According to MS-B86bl, orthorhombic Ta₃N₅ has a calculated band gap of 1.3 eV.